| compound | case | theory | remark | result |
|---|---|---|---|---|
| WMoO6 | sheet | HSEsol | doubtful | E_vac − E_CBM 7.68 eV |
| Heusler Co2FeSi | - | RPBE | without LO-TO splitting | maximum zone-center phonon frequency (no LO-TO splitting) 303 cm⁻¹ |